Calculated properties

At the HSE06 level, ReO3-type FeF$_3$ (Pm$\bar{3}$m) (spiral order, spins rotating in 90° steps) (remark: doubtful) shows a calculated bandgap of 3.75 eV.
According to PBEsol, Cu2In5GaP4S4 (I-42m) (remark: doubtful: the gap is so narrow that the bands may be crossed or inverted) has a calculated lowest direct bandgap of 0.105 eV.
At the r²SCAN level, tetragonal ordered GaAs$_{0.4}$Sb$_{0.6}$ (I$\bar{4}$m2) shows a cell length a of 4.212 Å, a lattice constant c of 29.67 Å, a density of 5.449 g/cm3 and a mean NN distance of 2.565 Å.
According to vdW-DF3-opt2, Ca3MgO12 (C2) has a volume per atom of 11.4 Å3/atom.